Formula; System; Functional; Remark; Result
hydroxylated α-cristobalite SiO2(101) (single silanols, 4.9 OH/nm²); "band of the Si-O stretch of OH bonded to Hf and Si (mixed with the C-C stretch of CH3 bonded to C; one mode per cell) at the reacting site after the step O-H* + Hf(OiPr)4 → O-Hf(OiPr)3* + iPrOH, 1.6 nm² supercell"; rev-vdW-DF2; "not checked against measurements; the product may have lower forms"; infrared band strength per cell for out-of-plane polarisation 0.0 km/mol
dimerized Si(100) slab (2×1 reconstruction, one terminal H per dimer atom); band of the bend of SiH bonded to three Si (2 modes per cell) at the reacting site before the step Si-H* + B2H6 → Si-B2H5* + H2, 1.2 nm² supercell; GGA-PBEsol; "not checked against measurements; rough, from few k-points"; IIR per cell (in-plane, x + y) 580 km/mol